According to GGA-PBEsol, TlPdGd(10-10) (P-62m) (6.7 Å film) has a work function of 3.16 eV. At the r²SCAN level, Rh3Nb(3 1 1) (Pm-3m) (3.5 Å film) shows a work function of 4.36 eV. At the HSE level, SnIrLa(10-10) (P-62m) (12.9 Å film) shows a work function of 2.77 eV. According to HSE, Mo6Nb5Ti(0 0 1) (Immm) (20.3 Å film) has a work function of 4.65 eV. At the r²SCAN level, Mo3Hf2Si4(0 1 0) (P21/c) (10.0 Å film) shows a work function of 3.78 eV. According to r2SCAN+D3(BJ)-ATM, Zr2O(1 1 0) (Pnnm) (11.4 Å film) has a work function of 3.34 eV. According to HSE, ZrPdAs2(1 0 0) (P4/nmm) (13.5 Å film) has a work function of 4.56 eV. At the LDA level, Hf2Sb(0 0 1) (I4/mmm) (4.7 Å film) shows a work function of 3.76 eV. According to vdW-DF-C09, a slab model of the (100) surface of AlCo2Ti (about 9 Å thick (on the ordered crystal's own axes), with Mg for the outermost Al) (remark: doubtful: the cells may be in different spin or electronic states, so their differences needn't come from the stated change) has a work function of 3.41 eV. According to HSE, MoZr2HfC4(11-20) (R3m) (6.5 Å film) has a work function of 3.19 eV. At the GGA-PBEsol level, Ti2Te(1 0 0) (I4/mmm) (8.7 Å film) shows a work function of 3.61 eV. At the HISS level, Mo6W5V(0 0 1) (Immm) (13.3 Å film) shows a work function of 4.83 eV. At the r2SCAN+D3(BJ) level, a 2D slab of TiNb2Se6 (C2/m) (2 layers) shows a work function of 5.18 eV. At the HISS level, a slab model of the (010) surface of SnNi2Y2 (about 11 Å thick, with Pd for the outermost Ni) shows a work function of 3.76 eV. At the HSEsol level, In2IrBa(11-20) (R3m) (7.0 Å film) shows a work function of 2.69 eV. At the LDA level, Ag3Sc2(1 1 0) (I4/mmm) (9.8 Å film) shows a work function of 4.15 eV.